First-principles data

Electron transport in GaO in P4₁2₁2, No. 92 was studied in r2SCAN + spin-orbit coupling, where its thermoelectric power (TEP) at 600 K with doping of 1e+18 per cubic centimetre equals -707 uV/K, its thermoelectric power (TEP) at 600 K with doping of 1e+19 per cubic centimetre equals -509 uV/K, its thermoelectric power (TEP) at 600 K with doping of 1e+20 per cubic centimetre equals -315 uV/K and its thermoelectric power (TEP) at 600 K with doping of 1e+21 per cubic centimetre equals -144 uV/K.
Within r2SCAN+rVV10, B1 NdTe is found to have an absolute Raman efficiency of the dominant peak of 0 ×10⁻⁹ per cm per sr and a total Raman scattering efficiency of 0 ×10⁻⁹ per cm per sr.